Calculated properties

## pristine TiN(100) after an uptake of 5.6 F atoms nm⁻², recoil ejection of F from the surface, F recoil perpendicular to and away from the surface, outermost site, 1 F–Ti surface bond, cell area 0.71 nm², 0 K
DFT-r2SCAN results
length of the F-Ti bond anchoring it to the surface prior to recoil: 1.79 Å
Bader effective charge of the struck fluorine atom before momentum transfer: -0.63 e
pre-recoil average Bader net charge of the titanium atoms bonded to it: 2.03 e